Computed values

## reaction Ru(chd)(CO)* → Ru(chd)* + CO* on Al-terminated RuAl(100), chd: 1,3-cyclohexadiene
harmonic transition-state theory on optB88-vdW//rev-vdW-DF2 results
remark: the same calculation in rev-vdW-DF2 missed its lab check on barriers; the saddle has no imaginary mode on a rigid slab
base-10 logarithm of the forward reaction rate constant in s⁻¹ at 200 °C: -4.1
base-10 logarithm of the forward reaction rate constant in s⁻¹ at 300 °C: -1.2
base-10 logarithm of the forward reaction rate constant in s⁻¹ at 400 °C: 0.8
log10 of the backward rate constant in site⁻¹ s⁻¹ at 300 °C and unit coverages: 6.9

## gaseous CH3CH2CH(CH3)NC(CH3)CH2CH3
ωB97M-V//ωB97X-D3(BJ) results
remark: not checked against measurements
ionization energy (adiabatic): 7.98 eV

## AlCl3 on clean Si0.5Ge0.5(100), p(2×2) reconstruction with asymmetric (buckled) dimers, undissociated, 0.82 molecules/nm²
r2SCAN+rVV10 results
remark: this method missed its lab check; one random arrangement of the alloy
binding energy relative to ½ Al$_2$Cl$_6$ (negative = more stable than ½ Al$_2$Cl$_6$): -1.31 eV

## monoclinic HfO$_2$, Ta on the Hf site paired with Si on the Hf site, charge +1, C1 symmetry
PBEsol at r2SCAN's lattice results
average Si–O bond length over 3 bonds to the defect Si: 1.680 Å